Calculated properties

crystal	space group	theory	remark	net magnetic moment [μB/atom]
La7Mo7O30	R-3	r2SCAN+U	the magnetic order is undecided	0.07
oP10-chromium tetraboride	-	r2SCAN meta-GGA	-	0.00
Zr2BTe	P63/mmc	DFT (PBE)	-	0.00
orthorhombic samarium manganite	Pnma, No. 62	r2SCAN meta-GGA	4f moments left out	0.00
rhombohedral In1 Sc1 Se6 Si2	R3, No. 146	r2SCAN+rVV10	-	0.00
cubic barium calcium tungsten oxide	Fm3̄m, No. 225	r2SCAN meta-GGA	-	0.00
tetragonal Sn1 Te1 Th1	P4/nmm, No. 129	r2SCAN+rVV10	-	0.00
trigonal Li1 Na3 O6 Ti2	P3₁12, No. 151	HSE06 hybrid DFT	-	0.00
orthorhombic Pt1 S1 Sn1	Pca2₁, No. 29	r2SCAN meta-GGA	-	0.00
Na2MgHgSn2	P4/mmm	r2SCAN+rVV10	-	0.00
hexagonal In1 Rh3 Sb1 Sn1	P6̄m2, No. 187	r2SCAN meta-GGA	-	0.00
tetragonal F4 S2 Sr1 Y2	I4mm, No. 107	optB86b-vdW	-	0.00
hexagonal C3 Co1 N3 Ra3	P6₃/m, No. 176	r2SCAN meta-GGA	-	0.00
tetragonal Ba4 O12 Ta2 Ti1 Zn1	P4/mmm, No. 123	r2SCAN meta-GGA	-	0.00
monoclinic Ca1 Lu2 Te4	P2/m, No. 10	r2SCAN+rVV10	-	0.00
orthorhombic Br1 N1 Zn2	Ima2, No. 46	r2SCAN meta-GGA	-	0.00
Cd(SCN)2	C2/m	r2SCAN meta-GGA	-	0.00
rhombohedral In1 K1 S2	R3̄m, No. 166	HSE06+D3	-	0.00
YbNi2Ge2	I4/mmm	r2SCAN meta-GGA	-	0.00
rhombohedral Cl2 Li3 Mg1 N1	R3m, No. 160	r2SCAN meta-GGA	-	0.00
orthorhombic B1 V1 Zn1	Cmcm, No. 63	r2SCAN meta-GGA	the magnetic order is undecided	0.15
rhombohedral N2 Na1 Nb1	R3̄m, No. 166	r2SCANh	-	0.00
tetragonal Cs1 P2 Pt2	I4/mmm, No. 139	r2SCAN meta-GGA	-	0.00
orthorhombic Bi1 Ca1 I1 O2	Cmcm, No. 63	HSE06 hybrid DFT	-	0.00